Computed values

Compound  Space group  Theory  Frequency of the lowest Γ-point optical mode (negative values denote imaginary frequencies) [cm⁻¹]
Zr2PtNi2  P4/mbm  MACE-MPA-0 (machine-learned potential)  70.01
Ti4C2AsP  P-6m2  DFT-PBEsol  134.6
PbSnSTe  Cm, No. 8  DFT-PBEsol  23.90
RbNa2Bi  Pmmn, No. 59  DFT-PBEsol  39.02
ScZrRuIr  F-43m  DFT-PBEsol  163.0
AuInSb  F-43m, No. 216  DFT-PBEsol  93.94
Pd2S3  Pmmn, No. 59  rVV10  57.18
Cd4ZnSeTe4  R3m, No. 160  SevenNet-0 (machine-learned potential)  20.55
HfSn2S3Se3  R3, No. 146  PET-MAD-S 1.6+D3(BJ) (machine-learned potential)  58.98
Ba2Ag6In  P-3m1, No. 164  DFT-PBEsol  55.51
Zr2Ti3Si4  P21/c, No. 14  DFT-PBEsol  149.5
Ti5Fe4Rh  P4/mmm, No. 123  SevenNet-0 (machine-learned potential)  34.56
Ni5In3Sn2  Cmcm, No. 63  DFT-PBEsol  51.16
CsK4H5  C2/m, No. 12  PET-OMAD-S+D3(BJ) (machine-learned potential)  43.13
LaIrGe2  Cmcm, No. 63  PET-OMAD-S (machine-learned potential)  -35.79
Pd2NiAu  P4/mmm, No. 123  EAM (force field)  80.80
MgCd4S5  R3m, No. 160  MACE-MPA-0 (machine-learned potential)  27.50
FePt3Ni3  R3m, No. 160  EAM (force field)  34.57
SrIrSi  P213  DFT-PBEsol  47.52
Hf2Zr3Se10  C2/m  rVV10  43.74
SrNi2P2  I4/mmm, No. 139  MACE-MPA-0 (machine-learned potential)  84.02
SrNi2Ga2  I4/mmm, No. 139  DFT-PBEsol  72.37
RuSnSe  P21/c  DFT-PBEsol  66.40
NbWS3Se  P21/m, No. 11  rVV10  20.41
InGaSSe2  R3m, No. 160  vdW-DF2  30.80
Pd2Ni  I4/mmm, No. 139  DFT-PBEsol  133.3
RhAuSn2  P-3m1  PET-OMAD-S (machine-learned potential)  85.61
SrMgGa4  P6/mmm, No. 191  DFT-PBEsol  70.87
Cs3RbNa2As2  P3m1, No. 156  DFT-PBEsol  35.81
BaGdO2  R-3m, No. 166  SevenNet-l3i5 (machine-learned potential)  59.16
SrCaSi  F-43m, No. 216  DFT-PBEsol  155.8
PdCuSn2  P-3m1  MACE-MPA-0 (machine-learned potential)  103.7